DFT results

tetragonal WSi₂(001)/orthorhombic InGaN₂(010) [wurtzite (10-10)] junction / r2SCAN+rVV10 (remark: this method failed a lab check: work of separation) / work of separation 2.82 J/m^2
Pd₃Ti/HfO₂ stack / r²SCAN (remark: a learned potential made the glass; this method failed a lab check: effective work function on HfO₂) / effective metal work function 4.237 eV
TiAl/AlGaAs₂(110) interface / r²SCAN / interface energy 0.01 J/m^2
orthorhombic MgB₇(001) deposited on orthorhombic CaNb₂O₄(010) / r2SCAN+rVV10 with HSE06 band edges / VBM of the film relative to the substrate -0.79 eV / CBM of the film relative to the substrate -0.73 eV
In₀.₅Al₀.₃₁₂₅Ga₀.₁₈₇₅As/In₀.₇₅Al₀.₂₅P, strained to InP (001) / HSE06 + SOC / CBM of the second layer relative to the first layer 0.314 eV / VBM of the first layer relative to the second layer 0.331 eV / calculated band gap of the first layer 1.114 eV / calculated band gap of the second layer 1.759 eV
Fm-3m SrSe(100) on Ia-3 Sc2O3(100) / r2SCAN+rVV10 with HSE06 band edges / VBM of the film relative to the substrate 2.45 eV / CBM of the film relative to the substrate -0.30 eV
X₁-La₂SiO₅(010)/rhombohedral YOF(0001) junction / r2SCAN+rVV10 / work of separation 0.72 J/m^2 / minimum interfacial distance 2.22 Å / interfacial dipole shift -0.19 eV
β-Ga2O3/β-Al1.25In0.25Ga0.5O3 on β-Ga2O3(−201) / a dielectric-dependent hybrid + SOC (remark: this method failed a lab check: barrier for holes) / VBM of the first layer relative to the second layer 0.130 eV
Hf₃V/ZrO₂ stack / r²SCAN (remark: a learned potential made the glass) / metal work function after separation from the dielectric 3.591 eV / work of separation W_sep without relaxation 4.675 J/m^2
B in place of Si at the interface of SiO2 on 4H-SiC(0001), 1.74×10¹⁴ per cm² / r²SCAN (remark: energies inside the insulator are largely the cost of charging the slab; an idealized interface; this method failed its lab check) / relative energy of the dopant on a bulk-like Si site in 4H-SiC, referenced to the main interface site 0.24 eV / E(Si site, 5th atomic layer of 4H-SiC) − E(main interface site) 0.27 eV / E_rel (X_Si, layer 3 of 4H-SiC) vs. main interface site 0.16 eV / energy of the impurity substituting for Si in the first atomic layer of 4H-SiC, relative to the main interface site 0.00 eV / E(Si site, bulk SiO₂) − E(main interface site) 1.86 eV
Fd-3m YPt2(100) on P42/nmc HfO2(100) / r2SCAN+rVV10 (remark: this method failed a lab check: work of separation) / work of separation 2.41 J/m^2
In₀.₈₇₅Ga₀.₁₂₅Sb/In₀.₈₇₅Al₀.₁₂₅Sb, strained to InSb (110) / HSE06 + SOC (remark: a layer has next to no gap) / CBM of the second layer relative to the first layer 0.200 eV / VBM of the first layer relative to the second layer 0.065 eV / calculated band gap of the first layer -0.050 eV / calculated band gap of the second layer 0.216 eV
Ir₃Pt/HfO₂ stack / r²SCAN (remark: a learned potential made the glass) / metal work function after separation from the dielectric 5.220 eV / work of separation W_sep without relaxation 1.863 J/m^2
Zr_Ti substitutional defect at the Si₀.₅Ge₀.₅(001)/C49-TiSi₂(010) interface, 1.62×10¹⁴ per cm² / r²SCAN (remark: an idealized interface; this method failed its lab check) / difference in dopant formation energy, interface minus bulk C49-TiSi₂ -0.42 eV / Schottky barrier height change for electrons relative to the clean interface -0.02 eV
Rh₂Sb/α-Ga₂O₃(0001) interface / r²SCAN / interface energy 1.61 J/m^2
PdGe/6H-SiC(000-1) interface / r²SCAN / interface energy 1.65 J/m^2
tetragonal WSi₂(110)/tetragonal MgSiAs₂(100) junction / r2SCAN+rVV10 (remark: this method failed a lab check: work of separation) / work of separation 1.78 J/m^2
crystalline PtRh on amorphous ZrO2 with 7 O/nm² between them / r2SCAN with HSE06 band edges (remark: a learned potential made the glass; doubtful) / p-type barrier height 1.612 eV
Cr₃Si/HfO₂ stack / r²SCAN (remark: a learned potential made the glass) / metal work function after separation from the dielectric 4.201 eV / work of separation W_sep without relaxation 1.918 J/m^2
Hg₀.₂₅Cd₀.₇₅Te/CdSe₀.₅₆₂₅Te₀.₄₃₇₅, strained to CdTe (001) / HSE06 + SOC / CBM of the second layer relative to the first layer -0.052 eV / VBM of the first layer relative to the second layer 0.280 eV / calculated band gap of the first layer 0.805 eV / calculated band gap of the second layer 1.032 eV
film of Cr(110) on ThO₂(110) / r2SCAN+rVV10 with HSE06 band edges / n-type barrier height 1.84 eV
P63/mmc Ti(0001) on I41/amd BaCu2O2(100) / r2SCAN+rVV10 with HSE06 band edges (remark: this method failed a lab check: a barrier's change between two metals on one substrate) / n-type barrier height 0.40 eV / p-type barrier height 2.18 eV
TiFe on GaN(000-1) / r2SCAN with HSE06 band edges (remark: this method failed its lab check) / n-type barrier height 0.69 eV / p-type barrier height 2.46 eV
Zr₃Ga₂/SiGe(110) interface / r²SCAN / interface energy 0.04 J/m^2
tetragonal CdSnP₂(101)/tetragonal ZnSnAs₂(101) junction, lattice match 3 / r2SCAN+rVV10 / work of separation 1.64 J/m^2 / minimum distance across the interface 2.37 Å / potential step due to the interface dipole -0.11 eV
tetragonal AgAlS₂(103) deposited on tetragonal CuAlSe₂(103), lattice match 2 / HSE (remark: not checked against measurements) / VBM of the film relative to the substrate -1.07 eV / CBM of the film relative to the substrate -0.19 eV
GaN covered by Nb₀.₆Si₀.₄O₁.₉₇N₀.₂₂ / dielectric-dependent PBE0 (remark: a learned potential made the glass) / calculated gate dielectric bandgap 5.298 eV
bilayer with PtSe₂ on top of MoS₂ / r2SCAN+rVV10 with HSE06 band edges (remark: this method failed a lab check: barrier for holes) / VBM of the bottom layer relative to the top layer -0.359 eV
film of Cu(001) on Nb₂O₅(110) / r2SCAN+rVV10 with HSE06 band edges / n-type barrier height 1.03 eV
Re(0001) on Hf-ended SrHfO3(101) (orthorhombic perovskite structure) / r2SCAN+rVV10 / interfacial spacing d 1.97 Å
HfPd/SiO₂ stack / r2SCAN with HSE06 band edges (remark: a learned potential made the glass; doubtful) / p-type barrier height 5.24 eV
cubic CdS(100)/orthorhombic OsP₂(101) junction / r2SCAN+rVV10 / work of separation 1.67 J/m^2 / minimum interfacial distance 2.12 Å / interfacial dipole shift 1.22 eV